fluorine-terminated (0001) surface of α-quartz SiO2 (9.7 F atoms per nm²), etch step (*O)SiF3 + FNO(g) → *ONO + SiF4(g) (FNO breaking the last Si-O back bond; once the site has reacted with 1 HF), in-plane cell area of 1.44 nm² | HSE06-D3(BJ)//r2SCAN+rVV10 (remark: one edge is a state of the slab's back) | calculated Eg of the thin slab before reaction, surface states included 7.74 eV | vacuum-referenced highest occupied eigenvalue of the slab prior to the step -10.19 eV | energy of the lowest unoccupied state of the initial slab, referenced to vacuum -2.46 eV | calculated post-step slab gap (thin slab, incl. surface states, free of gaseous products) 5.02 eV | highest occupied energy level of the slab relative to vacuum after the reaction step and removal of any gaseous product -9.56 eV | bottom of the slab's unoccupied states relative to vacuum at the end of the step, with any evolved gas removed -4.54 eV
2×1-reconstructed Si(100) surface with each dimer atom capped by a single hydrogen atom, reaction Si-H* + Si2H6 → Si-SiH3* + SiH4 (ligand exchange on a hydrogen-ended surface), simulation cell of area 1.18 nm² | r2SCAN+rVV10 (remark: its k-points omit Γ, so the gap may be too wide) | calculated thin-slab Eg including surface states prior to reaction 1.69 eV | calculated HOMO–LUMO gap of the thin slab at the TS (including surface states) 1.69 eV | calculated gap between the highest occupied and lowest unoccupied levels of the reacted thin slab (surface states included, any gaseous product removed) 1.70 eV